With PBE0-1/3, we obtain for ordered ZrSiSe0.5S0.5 in No. 99 (remark: doubtful: it includes the strain energy of another functional's geometry) a mixing enthalpy with respect to P4/nmm ZrSiS and P4/nmm ZrSiSe of 10.70 meV per atom.